First-principles data

crystal, symmetry, theory, result
ordered Ba₀.₅Sr₀.₅Zr₀.₅Ti₀.₅O₃, "Pmmm, #47", rigid-ion Morse (force field), VRH shear modulus G 95.28 GPa; E_Hill 241.3 GPa; ω_max(Γ) of the simulation cell 900.9 cm⁻¹
CdPSe₃, "R-3, #148", PET-OMAD-S+D3(BJ) (machine-learned potential), VRH shear modulus G 19.46 GPa; E_Hill 49.81 GPa; c11 87.22 GPa; c12 30.78 GPa; c13 20.48 GPa; c33 44.02 GPa
BiSb₃Sn₄O₁₄, "R-3m, #166", SevenNet-0 (machine-learned potential), VRH shear modulus G 65.24 GPa; E_Hill 172.1 GPa; ω_max(Γ) of the simulation cell 665.5 cm⁻¹; Poisson's ratio (Hill) 0.319; vL (polycrystal) 5.920 km/s; transverse sound velocity vt of the polycrystalline aggregate 3.053 km/s
PtPd₂NiSi₄, "Pm, #6", PET-OMat-S (machine-learned potential), VRH shear modulus G 58.13 GPa; E_Hill 154.7 GPa